Simulation summary

AlN:Ge (P6₃mc) with [Ge] = 6.7×10²⁰ cm⁻³ (1.39% of Al sites), neutral dopants in a periodic supercell, undoped r2SCAN lattice parameters, without SOC / LAK on r2SCAN geometries (remark: not checked against measurements) / calculated band centre of the majority-spin Ge s impurity band in the band gap above the VBM 4.01 eV / calculated bottom of the Ge s in-gap level in the majority-spin channel, referenced to the valence band maximum 3.93 eV / calculated E_top of the majority-spin Ge s gap level − E_VBM 4.04 eV / occupation of the in-gap Ge s level in the majority-spin channel 100 % / Ge weight of the majority-spin Ge s gap level 35 %